Simulation summary

When SrSO (Imm2) (with the lattice vectors of CaSO) is calculated with DSH, the calculated band gap is 3.8 eV.
We ran hybrid DFT (HSE06) on the Lu-Zn-Sn compound LuZnSn₂ (P4/nmm) and found that its calculated band gap is 0.0 eV.